Simulation summary

| Crystal | Case | Functional | Remark | Result |
|---|---|---|---|---|
| H-saturated Si(100)-2×1 (two H per dimer, one on each Si) | band of the antisymmetric deformation of CH3 bonded to Si (6 modes per cell) at the reacting site after the step Si-H* + SiMe3(NMe2) → Si-SiMe3* + HNMe2, lateral cell size 1.2 nm² | GGA-PBEsol | not checked against measurements; the product may have lower forms; rough, from few k-points | infrared intensity per cell, sum of the two in-plane polarizations 46 km/mol |
| amorphous SiO$_{2}$ with 4.1 OH/nm² | band of the antisymmetric Si-C stretch of CH3 bonded to Si (mixed with the rock of CH3 bonded to Si; skeletal bend at Si bonded to two C, N and O; one mode per cell) at the reacting site after the step O-H* + SiMe3(NMe2) → O-SiMe2(NMe2)* + CH4, lateral cell size 1.5 nm² | r2SCAN+rVV10 | not checked against measurements; one small patch, and a learned potential made the glass; noisy force constants; the product may have lower forms | absolute IR intensity A per cell (E-field perpendicular to the surface) 0.7 km/mol |
| β-Si$_{3}$N$_{4}$(0001) functionalized with NH$_{2}$ at 6.0/nm² and NH at 6.0/nm² | band of the rock of NH2 bonded to Si (2 modes per cell) at the reacting site before the step N-H* + SiMe2(NMe2)2 → N-SiMe(NMe2)2* + CH4, lateral cell size 1.5 nm² | GGA-PBEsol | not checked against measurements; less sure, as it couples to atoms that were held | absolute IR intensity A per cell (E-field perpendicular to the surface) 3.1 km/mol |
| otherwise H-covered Ge(110) | band of the symmetric Si-H stretch of SiH3 bonded to Ge (one mode per cell) at the reacting site before the step SiH3* → SiH* + H2(g) (at two bonded surface atoms (Ge-SiH3 and Ge-H)), 1.4 nm² cell | GGA-PBEsol | not checked against measurements | absolute IR intensity A per cell (E-field perpendicular to the surface) 25 km/mol |